Computed values

tetragonal BeCdSn$_2$P$_4$ in I$\bar{4}$, no. 82 / r2SCAN / mean Be on-site force constant 110 N/m / mean Cd on-site force constant 108 N/m / mean Sn on-site force constant 186 N/m / mean P on-site force constant 168 N/m
tetragonal Al$_2$CO in P$\bar{4}$m2, no. 115 / HSE06 / high-frequency dielectric constant ε$_∞$ 4.91 / RI 2.21 / birefringence 0.178 / sub-gap reflectivity R 0.143 / α$_e$ 5.99 Å³ per formula unit; vs observed: Al2CO (hexagonal, P63mc): refractive index 2.16 (at 589 nm, along c)
cubic Sc$_3$PbB in Pm$\bar{3}$m, no. 221 / r2SCAN+SOC (remark: The undoped crystal's own electrons and holes change the coefficient by 10 μV/K or more up to 10²¹ per cm³ at 300 K, up to 10²¹ at 600 K and up to 10²¹ at 900 K, and the second set's often at heavier doping and lower temperature too. Those values hang on the overlap, and on giving electrons and holes the same relaxation time. r2SCAN can close a real gap. HSE06 gives these bands no gap) / undoped Seebeck coefficient at 300 K 40 μV/K / undoped Seebeck coefficient at 600 K 39 μV/K / undoped Seebeck coefficient at 900 K 36 μV/K
tetragonal BaAuF$_4$ in I4/mcm, no. 140 / HSE06 / high-frequency dielectric constant ε$_∞$ 2.52 / RI 1.59 / birefringence 0.050 / sub-gap reflectivity R 0.051 / α$_e$ 8.71 Å³ per formula unit